| formula | system | functional | bond order (Wiberg) of the Ti–N linkage to the departing fragment | intrinsic atomic orbital (IAO) charge on the Ti center [e] | IAO partial charge of the leaving nitrogen atom [e] |
|---|---|---|---|---|---|
| third intermediate in the aqueous cleavage of the Ti-N bond of Ti(NH2)3-NHTi(NH2)3 (a cluster model of a nitrogen-rich nitride of Ti) by H2O2 (keeping its O-O bond) | 3 further explicit waters, etchant at 1 mol/L, a path on which the metal first binds the new group; at this point: with the bond whole and a new group other than water on the metal | ωB97M-V/SMD//B3LYP-D4 | 0.41 | 1.27 | -0.92 |